Compound; Case; Theory; Remark; Eigenvalue of the ¹³⁹La hyperfine interaction tensor with the smallest absolute value [MHz]; ¹³⁹La A-tensor principal component (intermediate in magnitude) [MHz]; Eigenvalue of the ¹³⁹La hyperfine interaction tensor with the largest absolute value [MHz]
hexagonal lanthanum(III) oxide; V_O-V_O complex, charge -3, spin 3/2, on the O site with 4 La at a mean 2.39 Å and the O site with 4 La at a mean 2.39 Å, about C2h symmetry, nucleus: La with 5 O at 2.40 to 2.90 Å, with the most spin, mean of 2 alike; HSE06 hybrid DFT; "hardly checked against measurements for such a metal; the ground state is unsure; the orbital term is left out, and may be large; the isotropic part lacks core polarization"; 127; 131; 146